Simulation summary

The (1 1 0) face of CuZn$_{3}$Ga (Cmcm) (8.1 Å film) was studied in DFT-r2SCAN, where its electronic density of states near the Fermi level (within about 0.2 eV) equals 0.293 states/eV per atom.